Simulation summary

We ran r²SCAN on rhenium on a rhodium site at a coherent twin boundary (CTB) on (111) in Rh (Fm-3m, no. 225) (remark: not checked against measurements) and found that its ΔE_seg (site adjacent to the fault plane, nearest position, negative = segregation favored) is -0.069 eV and its minimum segregation energy among sites near the fault, negative if attractive is -0.075 eV. We ran ωB97M-V//ωB97X-D3(BJ) on gaseous HfF3(NMe2) (name: (dimethylamido)trifluorohafnium) (remark: a structure keeps a stray imaginary mode) and found that its cation energy change on optimisation from the neutral molecule's geometry is -0.52 eV. We ran r²SCAN-D4//ωB97X-D3(BJ) on the gas-phase protolysis Ni(tmeda)Cl2 + HI → Ni(tmeda)ClI + HCl (tmeda: tetramethylethylenediamine) (remark: the same calculation in ωB97M-V missed its lab check on activation energies; the saddle lies below the separated products) and found that its Δ‡H at 298 K (triplet PES, referenced to separated reactants) is -24.7 kJ mol⁻¹. When Ge_In in zinc-blende InSb (with the pure elements as reservoirs) is calculated with rev-vdW-DF2 with HSE06 band edges (remark: an unsure finite-size correction; not checked against measurements), the midgap formation energy is 0.45 eV and the equilibrium charge state for a mid-gap Fermi level is 1 e. We ran r²SCAN on HSE06 geometries on the (F_O–Va_Ge) defect complex in argutite (GeO2) (charge -2, spin 1/2, about Cs symmetry) and found that its integrated spin density summed over all F sites is 0.00 electrons, its integrated spin density summed over all Ge sites is -0.03 electrons and its integrated spin density summed over all O sites is 1.02 electrons. When the gas-phase dissociative ionization e⁻ + ZrCl3(acac) → ZrCl3 + acac⁺ (rearranged) + 2 e⁻ (acac: acetylacetonato) is calculated with B2GP-PLYP-D3(BJ)//ωB97X-D3(BJ) (remark: not checked against measurements), the thermodynamic threshold (T = 0 K) is 13.69 eV. We ran r²SCAN on Zn_Hf in zircon-type HfSiO4 (in its lowest form at each charge) (remark: not checked against measurements) and found that its algebraically smallest eigenvalue of Pij, the elastic dipole tensor, in the 0 charge state (positive if the crystal expands) is -3.4 eV, its intermediate principal elastic dipole component, charge 0 (sign convention: positive = expansive) is 4.9 eV and its highest principal component of the elastic dipole tensor, P_max (charge state 0, positive for expansion of the host) is 10.4 eV. When the reaction TiCpCl3(g) + 5 AlH3(N(CH3)3)(g) → Al3Ti(s) + AlCp(g) + AlCl3(g) + 5 N(CH3)3(g) + 15/2 H2(g) is calculated with ωB97M(2) with measured sublimation enthalpies and rev-vdW-DF2's formation energy of the solid (remark: the same calculation in ωB97M-V missed its lab check), the ΔrH(298 K) is 1.21 eV. When the reaction Si(nBu)(OH)3 → Si(nBu)(OH)2* + OH* (Si(nBu)(OH)3 = butyltrihydroxysilane) on amorphous HfO2 with 6.7×10¹⁴ OH/cm² (1.19 nm² cell) is calculated with r²SCAN+rVV10 (remark: this method missed its lab check on barriers; one patch of a glass that a learned potential made; other bonds change too), the activation energy from the adsorbed state is 0.79 eV and the transition-state energy referenced to the reactants at infinite separation is -1.18 eV. We ran PBE0-D3(BJ)//ωB97X-D3(BJ) on the vapor-phase elimination of atomic H from RhH(OAc)2 to give Rh(OAc)2 (remark: not checked against measurements) and found that its bond dissociation energy at 0 K is 2.46 eV. We ran LAK on r²SCAN geometries on a Zn atom (bonded to 4 O; 3.47 Å from the defect) (the higher in coupling of 2 such) at an O vacancy (charge +2; the missing O was bonded to 4 Zn; nearest metals Zn at 2.1 Å, Zn at 2.3 Å, Zn at 2.3 Å, Zn at 2.4 Å and Zn at 2.9 Å) in amorphous Ga-Zn oxide (Ga:Zn = 1:5) (remark: such values missed their lab check; a learned potential made the glass) and found that its ⁶⁷Zn NQCC (C_Q) is 20.5 MHz. We ran RPBE on Σ3 [1-10] asymmetric tilt grain boundary with (771)/(113) boundary planes in fcc Al (remark: not checked against measurements) and found that its work of separation of the interface is 1.54 J/m2.